Simulation summary

[DFT (r2SCAN)] Hf2ZrTiO8 (space group Cmmm): cell volume per atom = 12.0 Å³/atom
[DFT (PBEsol)] Ga5As2Sb3 (space group R3m), -2% biaxial strain in the (0001) plane: cell volume per atom = 25.4 Å³/atom